{"compound": "CHC* dissociation to C2* + H* on F/Ru(0001) with 11.8 F atoms/nm²", "system": "supercell area of 1.02 nm²", "method": "harmonic transition-state theory on rev-vdW-DF2", "remark": "this method missed its lab check on clean surfaces' barriers; the layer rearranges into a higher form than its reference, and a lower one may exist", "log10 of the reverse rate coefficient in s⁻¹ per surface site at 300 °C, for unit coverages of the reacting species": 8.1}
{"compound": "SiF3CH3(ads) → SiF2CH3(ads) + F(ads) on tetragonal MoSi2(110) (Mo/Si termination)", "method": "harmonic transition-state theory on RPBE//rev-vdW-DF2", "remark": "DFT didn't follow the whole path", "log10 of the reverse rate coefficient in s⁻¹ per surface site at 300 °C, for unit coverages of the reacting species": 4.7, "log10 of the reaction probability per incident gas molecule at 300 °C": -13.3}
{"compound": "reaction H2* + Cl* → HCl* + H* on Al/Co-terminated CoAl(110) precovered with 7.7 Cl per nm²", "system": "supercell area of 0.91 nm²", "method": "harmonic transition-state theory on RPBE//rev-vdW-DF2", "remark": "DFT didn't follow the whole path", "log10 of the reverse rate coefficient in s⁻¹ per surface site at 300 °C, for unit coverages of the reacting species": 3.4}
{"compound": "NiCl2* + H* → NiCl* + HCl* on Ni/Si-terminated NiSi(111) with 2.6 H·nm⁻² preadsorbed", "system": "supercell area of 1.16 nm²", "method": "harmonic transition-state theory on optB88-vdW//rev-vdW-DF2", "remark": "the same calculation in rev-vdW-DF2 missed its lab check on clean surfaces' barriers; the layer rearranges into a higher form than its reference, and a lower one may exist; the barrier may be too low, as DFT didn't follow the whole path", "log10 of the reverse rate coefficient in s⁻¹ per surface site at 300 °C, for unit coverages of the reacting species": 10.7}
{"compound": "the reaction N2H4* → NH2NH* + H* on Ir(211) precovered with 12.8 F per nm²", "system": "1.09 nm² cell", "method": "harmonic transition-state theory on rev-vdW-DF2", "remark": "this method missed its lab check on clean surfaces' barriers", "log10 of the reverse rate coefficient in s⁻¹ per surface site at 300 °C, for unit coverages of the reacting species": 6.1}
{"compound": "elementary step CH3CH2I* ⟶ CH2CH2I* + H* on a Rh(111) surface precovered with hexafluoroacetylacetonate at 1.3 nm⁻²", "system": "1.57 nm² cell, hfac: hexafluoroacetylacetonate", "method": "harmonic transition-state theory on RPBE//rev-vdW-DF2", "remark": "an adsorbed state may be short-lived; further bonds break past the saddle", "log10 of the reverse rate coefficient in s⁻¹ per surface site at 300 °C, for unit coverages of the reacting species": 8.3}
{"compound": "the reaction Rh(C2H4)2* → Rh(C2H4)* + C2H4* on Al/Rh-terminated RhAl(110) precovered with 4.0 Al(CH3) per nm²", "system": "1.01 nm² cell", "method": "harmonic transition-state theory on optB88-vdW//rev-vdW-DF2", "remark": "the same calculation in rev-vdW-DF2 missed its lab check on clean surfaces' barriers; the layer rearranges into a lower form than its reference", "log10 of the reverse rate coefficient in s⁻¹ per surface site at 300 °C, for unit coverages of the reacting species": 1.7}
{"compound": "reaction Al(hfac)(CH3)2* → Al(hfac)(CH3)* + CH3* on Al/Cu-terminated θ-CuAl2(101)", "system": "hfac: hexafluoroacetylacetonate", "method": "harmonic transition-state theory on RPBE//rev-vdW-DF2", "remark": "the barrier may be far too high, as the top wasn't joined to the reactant; no saddle, as the path falls straight to the products", "log10 of the reverse rate coefficient in s⁻¹ per surface site at 300 °C, for unit coverages of the reacting species": -0.9, "log10 of the reaction probability per incident gas molecule at 300 °C": -18.1}
{"compound": "the reaction AlH2(Cp)* → AlH2* + (Cp)* on Al-terminated Ni2Al3(10-11)", "method": "harmonic transition-state theory on optB88-vdW//rev-vdW-DF2", "remark": "the same calculation in rev-vdW-DF2 missed its lab check on barriers; an earlier saddle may be higher; no saddle was found on the path", "log10 of the reverse rate coefficient in s⁻¹ per surface site at 300 °C, for unit coverages of the reacting species": 7.4, "log10 of the reaction probability per incident gas molecule at 300 °C": 0.0}
{"compound": "the reaction Co(CH3N(CH3)CH2CHN(CH3)CH3)Cl* → CoCl* + CH3N(CH3)CH2CHN(CH3)CH3* on Co(0001)", "method": "harmonic transition-state theory on rev-vdW-DF2", "remark": "this method missed its lab check on barriers; a lower minimum than the products' lies just after the saddle; an earlier saddle may be higher", "log10 of the reverse rate coefficient in s⁻¹ per surface site at 300 °C, for unit coverages of the reacting species": 6.7}
{"compound": "splitting of surface-bound SiH2Cl2 into adsorbed SiHCl2 and one hydrogen adatom on the silicon-terminated (10-12) face of NbSi2 precovered with 6.5 bromine atoms per square nanometer", "system": "supercell area of 1.53 nm²", "method": "harmonic transition-state theory on RPBE//rev-vdW-DF2", "remark": "the surface itself rearranges; the layer rearranges into a higher form than its reference, and a lower one may exist", "log10 of the reverse rate coefficient in s⁻¹ per surface site at 300 °C, for unit coverages of the reacting species": 6.5, "log10 γ (reaction probability per gas-phase collision with the surface, no blocking by the layer, 300 °C)": -23.4}
{"compound": "the reaction SiH4* + Br* → SiH3* + HBr* on Si-terminated Mo3Si(110) precovered with 7.4 Br per nm²", "system": "1.35 nm² cell", "method": "harmonic transition-state theory on r2SCAN+rVV10//rev-vdW-DF2", "remark": "the same calculation in rev-vdW-DF2 missed its lab check on clean surfaces' barriers; the layer rearranges into a higher form than its reference, and a lower one may exist; an adsorbed state may be short-lived; the barrier may be too high, as the path starts above the reactants' lowest state; only an estimate, as no saddle converged", "log10 of the reverse rate coefficient in s⁻¹ per surface site at 300 °C, for unit coverages of the reacting species": -14.5}
{"compound": "the reaction MoOF4* → MoOF3* + F* on Mo(110) precovered with 10.7 O per nm²", "system": "1.12 nm² cell", "method": "harmonic transition-state theory on r2SCAN+rVV10//rev-vdW-DF2", "remark": "the same calculation in rev-vdW-DF2 missed its lab check on clean surfaces' barriers; the layer rearranges into a higher form than its reference, and a lower one may exist; the layer has a lower arrangement that the search missed", "log10 of the reverse rate coefficient in s⁻¹ per surface site at 300 °C, for unit coverages of the reacting species": 1.1}
{"compound": "reaction Al(CH3)3* → Al(CH3)2* + CH3* on the Al/Ni termination of NiAl(110) precovered by acac at 2.4 per nm²", "system": "1.64 nm² cell, acac: acetylacetonate", "method": "harmonic transition-state theory on RPBE//rev-vdW-DF2", "log10 of the reverse rate coefficient in s⁻¹ per surface site at 300 °C, for unit coverages of the reacting species": 4.1}
{"compound": "reaction Ta(NH3)Cp(CO)2* → Ta(NH2)Cp(CO)2* + H* on N-terminated ε-TaN(10-11)", "method": "harmonic transition-state theory on RPBE//rev-vdW-DF2", "log10 of the reverse rate coefficient in s⁻¹ per surface site at 300 °C, for unit coverages of the reacting species": -4.7}
{"compound": "splitting of surface-bound SiH4 into adsorbed SiH3 and one hydrogen adatom on the silicon-terminated (10-12) face of TaSi2 precovered with 7.9 bromine atoms per square nanometer", "system": "supercell area of 1.53 nm²", "method": "harmonic transition-state theory on optB88-vdW//rev-vdW-DF2", "remark": "the same calculation in rev-vdW-DF2 missed its lab check on clean surfaces' barriers; the surface itself rearranges; an adsorbed state may be short-lived; the layer has a lower arrangement that the search missed; the layer rearranges into a higher form than its reference, and a lower one may exist; may include a further rebuilding of the surface; getting through the layer probably has a higher barrier", "log10 of the reverse rate coefficient in s⁻¹ per surface site at 300 °C, for unit coverages of the reacting species": 5.7}
{"compound": "reaction NiCp2* + O* → Ni(cyclo[CCHCHCHCH])(Cp)* + OH* on Ni(111)", "method": "harmonic transition-state theory on optB88-vdW//rev-vdW-DF2", "remark": "the same calculation in rev-vdW-DF2 missed its lab check on barriers; an adsorbate's ring lies on the surface, and has nearly left its metal", "log10 of the reverse rate coefficient in s⁻¹ per surface site at 300 °C, for unit coverages of the reacting species": -9.7}
{"compound": "surface reaction SiH3Cl* → SiH3* + Cl* on CsCl-type RuSi (110), Ru/Si-terminated, carrying 12.3 F per nm² beforehand", "system": "supercell area of 0.97 nm²", "method": "harmonic transition-state theory on r2SCAN+rVV10//rev-vdW-DF2", "remark": "the same calculation in rev-vdW-DF2 missed its lab check on clean surfaces' barriers; the surface itself rearranges; the layer rearranges into a lower form than its reference; the layer has a lower arrangement that the search missed; the barrier may be far too high, as the path may not begin at the reactant's lowest pose; counts from the reactant's rearranged layer; the top may be too high, as its layer is in a higher form than the reactant's; may include a further rebuilding of the surface; only an estimate, as no saddle converged", "log10 of the reverse rate coefficient in s⁻¹ per surface site at 300 °C, for unit coverages of the reacting species": -0.9}
{"compound": "the reaction OH* → H* + O* on Si-terminated IrSi(011) (axes b < a < c) precovered with 15.3 Si per nm²", "system": "1.57 nm² cell", "method": "harmonic transition-state theory on RPBE//rev-vdW-DF2", "remark": "the surface itself rearranges; the barrier may be too high, as the path starts above the reactants' lowest state; the layer is metastable", "log10 of the reverse rate coefficient in s⁻¹ per surface site at 300 °C, for unit coverages of the reacting species": -2.7}
{"compound": "the reaction SiH2I2* → SiH2I* + I* on Co/Si-terminated CoSi(100) precovered with 3.4 CO per nm²", "system": "1.17 nm² cell", "method": "harmonic transition-state theory on RPBE//rev-vdW-DF2", "log10 of the reverse rate coefficient in s⁻¹ per surface site at 300 °C, for unit coverages of the reacting species": 3.8, "log10 γ (reaction probability per gas-phase collision with the surface, no blocking by the layer, 300 °C)": -0.1}
{"compound": "SiHI2* dissociation to SiHI* + I* over Si-terminated HfSi(210) (lattice constants b < c < a)", "method": "harmonic transition-state theory on RPBE//rev-vdW-DF2", "log10 of the reverse rate coefficient in s⁻¹ per surface site at 300 °C, for unit coverages of the reacting species": 8.7}
{"compound": "reaction Mo((CH3)3CN)(N(CH3)2)2* → Mo((CH3)3CN)(N(CH3)2)* + N(CH3)2* on Si-terminated Mo5Si3(110)", "method": "harmonic transition-state theory on optB88-vdW//rev-vdW-DF2", "remark": "the same calculation in rev-vdW-DF2 missed its lab check on barriers; a ligand is bound by another atom than usual; the barrier may be too low, as DFT didn't follow the whole path", "log10 of the reverse rate coefficient in s⁻¹ per surface site at 300 °C, for unit coverages of the reacting species": 1.7}
{"compound": "reaction HCl* → Cl* + H* on Si/Ti-terminated C54-TiSi2(131) (axes a < b < c)", "method": "harmonic transition-state theory on optB88-vdW//rev-vdW-DF2", "remark": "the same calculation in rev-vdW-DF2 missed its lab check on barriers; no saddle, as the path falls straight to the products; a reactant or product has no intact minimum", "log10 of the reverse rate coefficient in s⁻¹ per surface site at 300 °C, for unit coverages of the reacting species": -5.0}
{"compound": "Si3H8* → SiH3SiHSiH3* + H* on Si-terminated PtSi(011) (b < a < c) with 15.8 Si nm⁻² preadsorbed", "system": "supercell area of 1.58 nm²", "method": "harmonic transition-state theory on RPBE//rev-vdW-DF2", "remark": "the surface itself rearranges; the layer rearranges into a lower form than its reference; an adsorbed state may be short-lived; the search may have missed a lower arrangement of the layer", "log10 of the reverse rate coefficient in s⁻¹ per surface site at 300 °C, for unit coverages of the reacting species": -3.8}